Simulation summary

substitutional nitrogen impurity (N_O) in low-density (5.53 g cm⁻³) amorphous InGaZnO₄, at an O site originally bonded to Ga at 1.88 Å, Zn at 1.99 Å, Ga at 2.02 Å, In at 2.31 Å, Fermi level at the conduction band minimum, against ½N2 and ½O2 by HISS (remark: a learned potential made the glass; not checked against measurements, and a related check on crystals missed; one site in one model) => formation energy (charge +1) 5.44 eV, formation energy (charge -1) 3.32 eV
adsorbed CH₃C(C)CHC(C)CH₂ on Ru(101̄5) by RPBE//rev-vdW-DF2 (remark: the same calculation in rev-vdW-DF2 missed its lab check) => formation energy (against CH4(g) and H2(g)) 7.06 eV
adsorbed SiH₂N(CH₃)₂ on Mo(110) by optB88-vdW//rev-vdW-DF2 (remark: the same calculation in rev-vdW-DF2 missed its lab check) => formation energy (against CH4(g), NH3(g), SiH4(g) and H2(g)) -0.94 eV